Calculated properties

| crystal | case | functional | remark | result |
|---|---|---|---|---|
| unsupported (011) nanosheet comprising 8 cationic layers of orthorhombic Pca21-HfO2 | [001] polar axis, oxygen replaced with nitrogen on the positive face and with fluorine on the negative, 1 per face per 37 Å² cell | r2SCAN+rVV10 | not checked against measurements | change from the bulk in the spacing between cation layers 1 and 2 (counted from the polarization's positive face) -28.4 %; change from the bulk in the spacing between cation layers 2 and 3 (counted from the polarization's positive face) 12.6 %; change from the bulk in the spacing between cation layers 3 and 4 (counted from the polarization's positive face) -3.5 %; change from the bulk in the spacing between cation layers 4 and 5 (counted from the polarization's positive face) 2.6 %; change from the bulk in the spacing between cation layers 5 and 6 (counted from the polarization's positive face) -2.1 %; change from the bulk in the spacing between cation layers 6 and 7 (counted from the polarization's positive face) 4.7 % |
| freestanding ZrO2 membrane with (001) faces and 8 cation layers, derived from the monoclinic P21/c polymorph | uncovered surfaces | r2SCAN+rVV10 | this method missed its lab check | change from the bulk in the spacing between cation layers 1 and 2 (counted from the surface, mean of both faces) 1.7 %; change from the bulk in the spacing between cation layers 2 and 3 (counted from the surface, mean of both faces) 1.4 %; change from the bulk in the spacing between cation layers 3 and 4 (counted from the surface, mean of both faces) 1.0 %; change from the bulk in the spacing between cation layers 4 and 5 (counted from the surface, mean of both faces) 0.9 % |
| unsupported (111) nanosheet comprising 3 cationic layers of orthorhombic Pca21-Hf0.5Zr0.5O2 | P ∥ c, alternating Hf/Zr planes, unpassivated | r2SCAN+rVV10 | this method missed its lab check | change from the bulk in the spacing between cation layers 1 and 2 (counted from the polarization's positive face) -1.0 %; change from the bulk in the spacing between cation layers 2 and 3 (counted from the polarization's positive face) 0.1 % |